First-principles data

Within HSE06, a F dopant on an O site (F_O) in A-La2O3 (at the O site with 6 La neighbors (average distance 2.73 Å), spin moment 1 μB in the 0 charge state and 0 μB in the -1 charge state, with the -1 charge state in a metastable structure) (remark: from an extrapolated curve; such barriers missed their lab check, and real ones can be far lower) is found to have a Marcus capture barrier (electron capture at charge 0) of 0.08 eV. Substitutional N (N_C) in cubic diamond (C) (M_tot = 1 μ_B at q = 0, M_tot = 0 μ_B at q = -1) was studied in DD-r2SCAN (remark: such barriers missed their lab check, and real ones can be far lower), where its Marcus capture barrier (electron capture at charge 0) equals 0.16 eV. The vacancy–Ga complex (V_Si–Ga_Si) in 4H-SiC (Si(h) and Si(k) sites, total magnetization 3 μ_B (q = -2) and 2 μ_B (q = -3)) was studied in HSE06 (remark: the spin is unsure; the pair isn't bound at some charges; the carrier changes its orbital on the way; such barriers missed their lab check, and real ones can be far lower), where its Marcus capture barrier (electron capture at charge -2) equals 0.02 eV. Within HISS, an Y dopant on a Sn site (Y_Sn) in rutile SnO2 (space group P4_2/mnm, no. 136) (M_tot = 1 μ_B at q = 0, M_tot = 0 μ_B at q = -1) (remark: from an extrapolated curve; such barriers missed their lab check, and real ones can be far lower) is found to have a Marcus capture barrier (electron capture at charge 0) of 0.38 eV, a classical capture barrier from the configuration-coordinate curves (hole capture at charge -1) of 0.01 eV and a Marcus capture barrier (hole capture at charge -1) of 0.01 eV.